First-principles data

| Compound | System | Theory | Remark | Change in the cell's dipole moment on adsorption (positive if its positive end points outward) [e Å] | Zero-point correction to the adsorption energy [eV] | Harmonic entropy of adsorption (250 °C, 1 bar) [J/(mol K)] |
|---|---|---|---|---|---|---|
| a-SiO2 (4.1 OH/nm²) | CF3C2H4SH adsorbed, 1.45 nm² supercell | r2SCAN+rVV10 | one patch of a glass that a learned potential made; the slab has a lower form | 0.00 | 0.03 | -177 |